First-principles data

TiNiSi2 (P4/mmm), -3% biaxial strain in the (001) plane by PBE → density of states within about 0.2 eV of the Fermi level 0.520 states/eV per atom, energy relative to the unstrained cell 20.81 meV/atom, mean in-plane stress, positive in tension -9.281 GPa
WP2 (C2/m), +2.4% uniaxial strain along [001] by LDA → density of states within about 0.2 eV of the Fermi level 0.233 states/eV per atom, energy relative to the unstrained cell 7.847 meV/atom, uniaxial stress, positive in tension 7.620 GPa
C54-TiSi$_{2}$, +3% uniaxial strain along [001] by PBE → density of states within about 0.2 eV of the Fermi level 0.398 states/eV per atom, uniaxial stress, positive in tension 10.22 GPa
Nb$_{2}$S$_{3}$Te (#156) by LDA → density of states within about 0.2 eV of the Fermi level 0.968 states/eV per atom
MgAg2 (Immm), -1.5% uniaxial strain along [001] by LDA → density of states within about 0.2 eV of the Fermi level 0.289 states/eV per atom, mean Fermi velocity 12.41 10⁵ m/s, energy relative to the unstrained cell 0.718 meV/atom, uniaxial stress, positive in tension -1.326 GPa
WZr$_{2}$TaSi$_{4}$ (#47) by r2SCAN → density of states within about 0.2 eV of the Fermi level 0.522 states/eV per atom
InGaO$_{2}$ (#99) by PBE+D3(BJ) → density of states within about 0.2 eV of the Fermi level 0.426 states/eV per atom, mean Fermi velocity 2.882 10⁵ m/s
RhCo (#166) by PBEsol → density of states within about 0.2 eV of the Fermi level 1.516 states/eV per atom, mean Fermi velocity 3.552 10⁵ m/s, spin polarisation near the Fermi level -18.81 %, largest spin moment on one atom 1.778 μB
Ag2MnSiO4 (P-3m1) by PBE+D3(BJ) → density of states within about 0.2 eV of the Fermi level 0.202 states/eV per atom, spin polarisation near the Fermi level -60.75 %, largest spin moment on one atom 2.555 μB
Ir, at 10 GPa by rSCAN → density of states within about 0.2 eV of the Fermi level 0.859 states/eV per atom, mean Fermi velocity 8.364 10⁵ m/s
W (Fm-3m) by PBE → density of states within about 0.2 eV of the Fermi level 1.295 states/eV per atom, mean Fermi velocity 4.792 10⁵ m/s
GeMo$_{3}$C$_{3}$Sn (#156) by PBEsol → density of states within about 0.2 eV of the Fermi level 0.530 states/eV per atom
Cu$_{2}$ZrP$_{2}$ (#164), -1.2% uniaxial strain along [0001] by LDA → density of states within about 0.2 eV of the Fermi level 0.135 states/eV per atom, energy relative to the unstrained cell 1.362 meV/atom, uniaxial stress, positive in tension -2.468 GPa
SrFe$_{2}$HfO$_{6}$ (#123) by TPSS → density of states within about 0.2 eV of the Fermi level 0.477 states/eV per atom, spin polarisation near the Fermi level -82.48 %, largest spin moment on one atom 0.945 μB
SiSn (Cm), -3% uniaxial strain along [010], other dimensions held by PBEsol → density of states within about 0.2 eV of the Fermi level 0.113 states/eV per atom, energy relative to the unstrained cell 8.525 meV/atom, uniaxial stress, positive in tension -3.318 GPa
Ba$_{2}$PbSnO$_{6}$ (#123) by PBE (remark: doubtful) → density of states within about 0.2 eV of the Fermi level 0.041 states/eV per atom